1. Pt2Sn3 [P63/mmc], (0001) surface, ending in Sn over Pt: r²SCAN Δz of surface Sn (positive away from the slab center) -0.07 angstrom
2. Sr2NiReO6 [I4/m], (101) surface plane, Ni termination above O: r²SCAN work function Φ 3.20 eV
3. α-Al2O3 [R-3c], C on Al's site next to interstitial H: HSE (remark: C_Al–H_i(+2) may not be converged) defect magnetic moment μ in the q = +2 state 0 Bohr magnetons
4. MnGeSe3 [R-3]: r2SCAN+rVV10 single-layer total magnetization 4 μB per formula unit, layer thickness z_max − z_min from atomic coordinates 3.35 angstrom, layer strain upon isolation from the bulk -0.3 %, center-to-center distance between adjacent layers in the bulk 6.46 angstrom, shortest interlayer contact 3.74 angstrom
5. K2SnCl4·H2O [Pnma], (001) surface, ending in half a plane of Cl over H (out of HO), Sn, O (out of HO), H, half a plane of Cl, 2 K, 2 Cl, 2 Cl, 2 K, 2 Cl, H, HO, Sn, Sn, HO, H, 2 Cl and 2 K: r²SCAN calculated E_g(surface) 3.47 eV
6. Sc(TeO3)F [Pnna], interstitial H: r2SCAN with HSE06 band edges (+1/0) charge transition level above the VBM 3.19 eV, (+1/0) charge transition level below the CBM 1.41 eV, (0/-1) charge transition level above the VBM 3.23 eV, (0/-1) charge transition level below the CBM 1.37 eV
7. dolomite CaMg(CO3)2, (10-14) surface plane, O termination above O and CaMgC2O2, from the bulk band edges: r²SCAN ionisation energy 6.99 eV
8. Mg4(CN2)N2 [Pnma], (102) surface plane, N (out of MgCN5) termination above C (out of MgC), Mg (out of MgC), Mg, MgN, MgCN4 (out of MgCN5) and 2 N: r²SCAN E_surf 1.25 J/m²